Computed values

With GGA-PBEsol, we obtain for zinc indium telluride (C2, #5) a unit-cell parameter a of 8.635 angstrom, a unit-cell edge length b of 12.29 angstrom, a c-axis lattice parameter of 6.110 angstrom, a volumetric mass density of 5.828 g/cm3, a mean nearest-neighbour (NN) spacing of 2.696 angstrom and an average distance d_avg from In to the 4 nearest atoms of 2.810 angstrom. When ZnIn2Te4 (defect chalcopyrite, I-4) is measured, the density is 5.83 g/cm³.
Calculations on ordered Ge1.5Si1.5C (P3m1, #156) with GGA-PBEsol yield a unit-cell parameter a of 3.355 angstrom, a c-axis lattice parameter of 12.45 angstrom, a volumetric mass density of 4.465 g/cm3, a mean nearest-neighbour (NN) spacing of 2.096 angstrom and a shortest interatomic contact of 2.001 angstrom.